Calculated properties

Li2MnCoAs2 (No. 115), under biaxial strain of +2.4% in the (001) plane; MACE-MPA-0 (machine-learned potential); energy relative to the unstrained cell 6.492 meV/atom; mean in-plane stress, positive in tension 2.748 GPa
LaPb2NbO6 (No. 38), under biaxial strain of +0.75% in the (001) plane; DFT-PBE; volume 18.8 Å³ per atom
Sn4S2SeTe (No. 12), under biaxial strain of +0.5% in the (100) plane; DFT-PBE; energy relative to the unstrained cell 0.307 meV/atom; mean in-plane stress, positive in tension 0.353 GPa
Ta2W2C3N (No. 42), under biaxial strain of -3% in the (001) plane; DFT-PBE; density of states within about 0.2 eV of the Fermi level 0.355 states/eV per atom; energy relative to the unstrained cell 50.70 meV/atom; mean in-plane stress, positive in tension -25.84 GPa
ordered Ga0.5Al0.5N (No. 156), under biaxial strain of +2% in the (0001) plane; HSE06@PBE; calculated smallest direct gap 3.890 eV
Sn3GeO8 (P2/m); PBE+D3; formation energy -1.38 eV per atom
GeSi2 (No. 164), under uniaxial strain of -2.4% in the [1-100] direction; DFT-PBEsol; energy relative to the unstrained cell 5.815 meV/atom; uniaxial stress, positive in tension -3.654 GPa
CdHg2SeTe2 (No. 156), [1-100]–[11-20] shear strain: +1.8%; Stillinger-Weber (force field); lowest optical phonon at the zone centre (negative if imaginary) 34.19 cm⁻¹
ZrTaSiGe (No. 25); DFT (LDA); density of states within about 0.2 eV of the Fermi level 0.457 states/eV per atom
ordered Ge0.75Si0.25 (No. 12), under uniaxial strain of +2% in the [001] direction; DFT (LDA); volume 21.7 Å³ per atom
V2O3 (No. 166), under 2 GPa; DFT-PBEsol; lattice constant a 6.030 Å; lattice constant c 8.206 Å; density 2.889 g/cm³; mean distance to the nearest neighbour 1.756 Å; shortest distance from V to its first shell of neighbours 1.756 Å; longest distance from V to its first shell of neighbours 1.756 Å [measured: V2O3 (R-3c) at ambient pressure: density 4.87 g/cm³ (293 K)]
SnC (No. 156); PET-MAD-S 1.6 (machine-learned potential); volume 16.1 Å³ per atom
NiCuAl4 (P4/mmm); DFT-PBEsol (remark: doubtful: the k-mesh, or the interpolation on it, may be too coarse); density of states within about 0.2 eV of the Fermi level 0.338 states/eV per atom
ordered Ta0.5Nb0.5O2 (No. 65), under 8 GPa; DFT-PBE; volume 11.6 Å³ per atom
Ni5Au3 (No. 139), under biaxial strain of -1% in the (110) plane; DFT-PBE; strain normal to the (110) plane 1.262 %
CsAsF6 (No. 148); DFT (LDA); calculated band gap 5.51 eV
ZrTaC2 (No. 166); WC; density of states within about 0.2 eV of the Fermi level 0.286 states/eV per atom; mean Fermi velocity 7.174 10⁵ m/s
NbSnSe4 (P2/m); PBE+D3(BJ); density 6.121 g/cm³; mean distance to the nearest neighbour 2.624 Å; lattice constant a 5.840 Å; lattice constant b 3.621 Å; lattice constant c 6.769 Å; β of the conventional cell 91.10 °
MgS (No. 186); DFT-PBE; hole mass (harmonic mean over directions) 0.771 m_e
Co3Cu2 (No. 12), under biaxial strain of -0.8% in the (100) plane; MEAM (force field); energy relative to the unstrained cell 1.049 meV/atom; mean in-plane stress, positive in tension -1.840 GPa
Li6CSe (No. 187); DFT-PBEsol; formation energy -0.24 eV per atom
Au2AgSn (No. 187); DFT-PBEsol; formation energy 0.00 eV per atom
HfSn2GeO8 (No. 10); PBEsol0; calculated smallest direct gap 3.609 eV
MgO; PBE+D3(BJ); calculated band gap 4.78 eV [measured: band gap 7.8 eV (rock-salt, approximate)]
CdZnSeTe (No. 160), under biaxial strain of -1.2% in the (10-10) plane; MACE-MPA-0 (machine-learned potential); volume 29.7 Å³ per atom
SnSiO4 (Cmmm), +4.5% shear strain between [001] and [010]; DFT (LDA); static dielectric constant 12.8
O3Br, sheet; DFT-PBEsol; ionization potential 8.11 eV
CuBiO2 (No. 71), under biaxial strain of -0.75% in the (010) plane; DFT (r2SCAN); hole mass (harmonic mean over directions) 1.368 m_e; energy relative to the unstrained cell 1.305 meV/atom; mean in-plane stress, positive in tension -1.474 GPa
HfW2TiSi8 (No. 38), at the lattice parameters of HfZr2TiSi8; DFT (r2SCAN); density of states within about 0.4 eV of the Fermi level 0.460 states/eV per atom
spinel CuRh4FeS8; DFT-PBEsol; volume 16.3 Å³ per atom
WO2, sheet; DFT-PBEsol; electron affinity 4.96 eV
YGa5 (No. 191); RPBE; density of states within about 0.2 eV of the Fermi level 0.519 states/eV per atom